DFT results

CsCl-type NiAl(110) / NaCl-type TaN(111) (15 atomic planes, Ta-terminated) / CsCl-type NiAl(110) junction, bottom-up layer order, 8:11:8 surface meshes in the common cell, largest strain 2.4%, in-plane misorientation of close-packed rows 8° between layers 1 and 2 and 8° between layers 2 and 3 | r2SCAN (remark: an idealized interface; a layer is distorted or partly rebuilt; a lower structure may exist) | net Bader charge per unit area of the lower NiAl: -1.5 e/nm² | net Bader charge per unit area of the TaN: 3.1 e/nm² | net Bader charge per unit area of the upper NiAl: -1.5 e/nm²
CsCl-type NiAl(110) / CsCl-type IrAl(110) junction, bottom → top, ε_max = 2.3%, close-packed rows ∥ | r2SCAN (remark: an idealized interface) | net Bader charge per unit area of the lower NiAl: 3.2 e/nm² | net Bader charge per unit area of the upper IrAl: -3.2 e/nm²